Calculated properties

At the BLYP level, a (10$\bar{1}$0) surface slab of La$_3$RuIn (about 13 Å thick (on the ordered crystal's own axes), with Sc for the outermost La) shows a WF of 2.22 eV.
At the DFT (LDA) level, the V$_{\mathrm{Cd}}$ (q = 0) defect in a sheet of CdZn$_2$Se$_3$ (36-atom cell) shows a WF of 6.10 eV.